Simulation summary

compound & symmetry & system & experimental value & functional & remark & result \\
\hline
tetragonal NiCoSi4 & P4/mmm & (001) in-plane biaxial strain of +1% & - & GFN1-xTB (tight binding) & - & cell volume per atom 14 Å^3/atom \\
orthorhombic Sn2CuAu & Pnnm & under uniaxial strain of -1% in the [010] direction & - & r2SCAN meta-GGA & - & longest Cu bond length in the first coordination shell 2.874 Å \\
wurtzite AlSb & P63mc & - & AlSb (cubic, F-43m): electronic permittivity = 10.2 & DFT (PBE) & doubtful & average high-frequency dielectric constant 11.65 \\
Ti3Ir3GeSi2 & P-62m & - & - & PET-OMat-S (machine-learned potential) & - & single-crystal elastic constant C44 83.44 GPa; Poisson's ratio (Voigt–Reuss–Hill average) 0.321; polycrystalline longitudinal sound velocity 5.432 km/s; transverse sound velocity vt of the polycrystalline aggregate 2.789 km/s; ΘD (elastic) 377.0 K \\
orthorhombic Al2GaBP4 & Pmm2 & - & - & DFT (PBEsol) & - & calculated density 2.989 g/cm^3; mean nearest-neighbour distance 2.241 Å; a 3.651 Å; b-axis lattice constant 3.668 Å; c 10.72 Å; avg. 1NN shell distance (P site) 2.265 Å \\
cubic SrTiO3 & Pm-3m & +3% biaxial strain in the (001) plane & unstrained SrTiO3 (Pm-3m): density = 5.13 g/cm³ (specific gravity) & DFT (PBEsol) & - & calculated density 4.936 g/cm^3; mean nearest-neighbour distance 2.124 Å; shortest Ti–neighbor distance in the first coordination shell 1.917 Å; longest Ti bond length in the first coordination shell 2.006 Å; strain along the (001) plane normal -1.600 % \\
orthorhombic Hf2PbBaO6 & Amm2 & - & - & MACE-MPA-0 (machine-learned potential) & - & cell volume per atom 15 Å^3/atom \\
AlInZr2N4 & Cmmm & - & - & DFT (PBEsol) & - & calculated density 6.874 g/cm^3; mean nearest-neighbour distance 2.186 Å; a 6.367 Å; b-axis lattice constant 9.108 Å; c 3.168 Å; ⟨dNN⟩ (Al site, 6-fold coordination) 2.125 Å \\
hexagonal VTaC2 & P-6m2 & under uniaxial strain of +1% in the [0001] direction & - & MS2 & - & D(E) averaged from about 0.2 eV below to about 0.2 eV above EF 0.483 states/eV per atom \\
orthorhombic NiPdGe2 & Pmn21 & - & - & DFT (PBE) & - & a 3.516 Å; b-axis lattice constant 5.679 Å; c 6.109 Å; calculated density 8.450 g/cm^3; mean nearest-neighbour distance 2.440 Å; shortest Ni–neighbor distance in the first coordination shell 2.446 Å \\
monoclinic Sn2GeSiO8 & Pm & (001) in-plane biaxial strain of -1.5% & - & rigid-ion Morse (force field) & - & cell volume per atom 10 Å^3/atom \\
orthorhombic W4GeSi7 & Amm2 & under 2 GPa pressure & - & r2SCAN meta-GGA & - & theoretical band-gap energy 0.0 eV \\
B2 AlIr & Pm-3m & under 8 GPa pressure & - & optB88-vdW & - & D(E) averaged from about 0.2 eV below to about 0.2 eV above EF 0.248 states/eV per atom; Fermi-surface average of vF 3.920 10⁵ m/s \\
tetragonal Hf2CaSrO6 & P4/mmm & - & - & DFT (PBEsol) & - & lowest optical phonon frequency at Γ (imaginary shown as negative) -146.3 cm⁻¹ \\
orthorhombic AlGaPSb & Pmm2 & - & - & rev-vdW-DF2 & - & theoretical band-gap energy 0.2 eV \\
tetragonal Zn2Co2Ru2SiGe & P-4m2 & strained +4.5% in shear between [100] and [001] & - & DFT (PBEsol) & doubtful & D(E) averaged from about 0.2 eV below to about 0.2 eV above EF 0.390 states/eV per atom \\
Ga3AsSb2 & Imm2 & - & - & PET-OMAD-S (machine-learned potential) & - & cell volume per atom 26 Å^3/atom \\
CdSnSSe & - & atomically thin sheet, biaxial strain ε∥ = -0.8% & - & PET-OMat-S (machine-learned potential) & - & lowest optical phonon frequency at Γ (imaginary shown as negative) 63.87 cm⁻¹ \\
hexagonal PbHgMn4 & P-6m2 & - & - & DFT (PBEsol) & - & a 4.546 Å; c 5.461 Å; calculated density 10.66 g/cm^3; mean nearest-neighbour distance 2.623 Å; shortest Hg–neighbor distance in the first coordination shell 2.625 Å; longest Hg bond length in the first coordination shell 2.933 Å \\
rhombohedral silver(I) orthoborate & R32 & - & - & r²SCAN+rVV10 & doubtful: the average over energy may be far from the value at the Fermi level itself, and can even change the other way & D(E) averaged from about 0.2 eV below to about 0.2 eV above EF 0.206 states/eV per atom \\
hexagonal CdNaP & P63mc & - & - & PBE+D3(BJ) & - & single-crystal elastic constant C33 36.51 GPa; single-crystal elastic constant C44 7.97 GPa; Poisson's ratio (Voigt–Reuss–Hill average) 0.275 \\
orthorhombic Ti2Cr2AgCuS8 & Imm2 & uniaxially strained by +3% along [100], zero transverse strain & - & DFT (PBEsol) & - & largest local spin magnetic moment μ_spin 2.738 Bohr magnetons; energy relative to the unstrained structure 6.644 meV/atom; uniaxial normal stress (compression negative) 4.137 GPa \\
InAlPSb & R3m & - & - & revPBE+D3(BJ) & - & cell volume per atom 21 Å^3/atom \\
3R-MoSSe & - & under uniaxial strain of +1% in the [11-20] direction & - & GFN1-xTB (tight binding) & - & direction-averaged hole mass mh (harmonic mean) 1.132 m_0; energy relative to the unstrained structure 0.750 meV/atom; uniaxial normal stress (compression negative) 1.256 GPa \\